Simulation summary

Crystal & Symmetry & Case & Method & Remark & Result \\
\hline
alpha-tungsten diphosphide & - & S incorporated on the P sublattice (S$_{P}$) (8-fold site), 1 of 24 replaced & PET-MAD-S 1.6 (machine-learned potential) & - & energy of substitution 0.45 eV \\
ZrTa$_3$C$_4$ & R$\bar{3}$m & neutral vacant Ta site (Va$_{Ta}$) (site 2 of 2), 32-atom supercell & SCAN+rVV10 & - & density of electronic states g(E) within roughly 0.4 eV on either side of the Fermi level 0.238 states/eV per atom \\
Rb$_2$MgCl$_2$Br$_2$ & I4/mmm & (100) surface, 7.5 Å slab & hybrid DFT (HSE06) & - & γ$_{surf}$ 0.20 J/m^2 \\
Ag9Ga2Sn16 & I4mm & middle pair & hybrid DFT (HSE06) & doubtful: it includes the strain energy of another functional's geometry & pair interaction energy (negative = attractive) -0.089 eV \\
Cd$_3$Zn$_2$S$_2$Te$_3$ & Imm2 & - & HISS & - & CBM effective mass 0.14 m0 \\
Ba$_2$Ag$_2$CoO$_2$Se$_2$ & I4/mmm & (100) surface, 4.0 Å slab & DFT-PBEsol & - & γ$_{surf}$ 0.74 J/m^2 \\
TiSi (titanium monosilicide) & Cmmm & (010) surface, 10.3 Å slab & DFT (LDA) & - & WF 3.89 eV \\
Rh$_3$Pt & Pm$\bar{3}$m & - & PBEsol+DMFT & - & maximum long-time d-shell magnetic moment in the paramagnetic phase 0.159 Bohr magnetons; maximum instantaneous local moment of a d shell 1.318 Bohr magnetons \\
Sr$_2$Au$_5$Al$_5$ & Pmmm & Cu incorporated on the Au sublattice (Cu$_{Au}$) (next to 6 Al), 1 of 10 replaced & DFT-PBEsol & - & density of electronic states g(E) within roughly 0.4 eV on either side of the Fermi level 0.374 states/eV per atom \\
Ta3NbP4 & Imm2 & neutral P vacancy (next to 1 Nb and 5 Ta), 32-atom cell & DFT (r2SCAN) & - & mean radial displacement of the defect's first coordination shell (positive outward) 0.018 Å; maximum host-atom displacement 0.059 Å \\
TaTiCoRu5 & Pm & - & DFT-PBEsol & - & atomic volume 13.7 Å³/atom \\
LaTeO$_4$F & C2/m & (110) surface, 11.8 Å slab & r²SCAN+D3(BJ)-ATM & - & electron affinity χ 5.18 eV \\
ZrSHCl & R3m & neutral vacant Zr site (Va$_{Zr}$), 28-atom supercell & r²SCAN+D3(BJ) & - & calculated widest gap in the density of states around E$_F$ 2.255 eV; calculated E$_{LUMO}$ − E$_{HOMO}$ 0.000 eV \\
La2Ru3CoGa4 & P-4m2 & neutral Ru vacancy (site 1 of 3), 30-atom cell, from the pure elements & DFT (r2SCAN) & - & defect formation energy 0.42 eV \\
BaIrRhB$_2$ & I$\bar{4}$m2 & neutral H at an interstitial site (H$_{i}$), 25-atom supercell & DFT (LDA) & - & density of electronic states g(E) within roughly 0.4 eV on either side of the Fermi level 0.282 states/eV per atom \\
Rh$_3$Ga & Pm$\bar{3}$m & (111) surface, 10.9 Å slab & HSE12s & - & calculated band gap E$_g$ 0.00 eV \\
Cu$_2$ZnGa$_2$Se$_5$ & Cm & - & DFT (r2SCAN) & - & crystallographic density D$_x$ 5.476 g cm⁻³; average nearest-neighbor distance 2.402 Å; unit-cell parameter a 20.55 Å; cell length b 3.956 Å; lattice parameter c 5.637 Å; cell angle beta (conventional cell) 105.9 deg \\
MoP$_2$ (molybdenum diphosphide) & Cmc2$_1$ & Zr incorporated on the Mo sublattice (Zr$_{Mo}$), 1 of 12 replaced & hybrid DFT (HSE06) & - & density of electronic states g(E) within roughly 0.4 eV on either side of the Fermi level 0.135 states/eV per atom \\
BaZn2Al2Ga3 & Cm & - & WC & doubtful: it includes the strain energy of another functional's geometry & mixing energy relative to BaZn$_2$Al$_5$ and BaZn$_2$Ga$_5$ in the Immm structure -3.987 meV atom⁻¹ \\
Sc5Si3 & P63/mcm & Lu substituting for Sc (15-fold site), 1 in 30 & DFT (r2SCAN) & - & density of electronic states g(E) within roughly 0.4 eV on either side of the Fermi level 0.599 states/eV per atom \\
Mg$_2$AgGa$_8$ & P4/mmm & neutral Ag-on-Ga antisite (Ag$_{Ga}$) (site 2 of 3), 33-atom supercell & DFT (LDA) & - & density of electronic states g(E) within roughly 0.4 eV on either side of the Fermi level 0.359 states/eV per atom \\
Fe$_2$PdNi & I4/mmm & (100) surface, 7.2 Å slab & DFT (r2SCAN) & - & γ$_{surf}$ 2.21 J/m^2 \\
CuCo2As2O8 & P-1 & (001) surface, 12.4 Å film & HISS & - & net magnetic moment μ 0.54 μB/atom \\
Ti$_5$Sn$_3$ & P6$_3$/mcm & As incorporated on the Sn sublattice (As$_{Sn}$), 1 of 12 replaced & DFT-PBEsol & - & density of electronic states g(E) within roughly 0.4 eV on either side of the Fermi level 0.899 states/eV per atom \\